First-principles data

Calculations on As₈C₄GeSi (space group P4̄3m) with PET-OMAD-S (machine-learned potential) yield a formation energy of 1.75 eV/atom.
With vdW-DF-cx, we obtain for GeS₂Sc₂Te₂ (space group R3m) (remark: doubtful: it includes the strain energy of another functional's geometry) a formation energy of -1.13 eV/atom.
Calculations on the Co-Ag-Al compound CoAg₂Al₂ (space group R3̄m) (FM state) with GGA-PBE yield a formation energy of -0.13 eV/atom.
With PET-OMAD-S (machine-learned potential), we obtain for the Ag-Mo compound AgMo₃ (space group Pm3̄m) a formation energy of 0.42 eV/atom.
Calculations on CuZn₂AlS₄ (copper zinc aluminum sulfide) (space group I4̄2m) with PW91 (remark: doubtful: it includes the strain energy of another functional's geometry) yield a formation energy of -0.83 eV/atom.
Calculations on TaVS5 (space group I4mm) with GGA-PBE (remark: doubtful: it includes the strain energy of another functional's geometry) yield a formation energy of -0.52 eV/atom.
Calculations on MoMnO₄ (molybdenum manganese oxide) (space group Cmmm) with RPBE (remark: doubtful) yield a formation energy of -1.82 eV/atom. When MoMnO4 (C2/m) is measured, the formation enthalpy is -1192 kJ/mol (298 K).
With GGA-PBE, we obtain for Mg5STe4 (space group I4/mmm) a formation energy of -0.89 eV/atom.
With GGA-PBEsol, we obtain for CNNbTi (space group R3m) (remark: doubtful: it includes the strain energy of another functional's geometry) a formation energy of -1.22 eV/atom.
With GGA-PBE, we obtain for VMoGe4 (space group P6222) a formation energy of -0.07 eV/atom.
Calculations on Pb₂SSe (space group P4/nmm) (starting structure Pmn2_1) with MACE-MPA-0 (machine-learned potential) (remark: doubtful: it includes the strain energy of another functional's geometry) yield a formation energy of -0.55 eV/atom.
Calculations on As₂Ga₄PSb (space group Pm) with PET-MAD-S 1.6 (machine-learned potential) yield a formation energy of -0.37 eV/atom.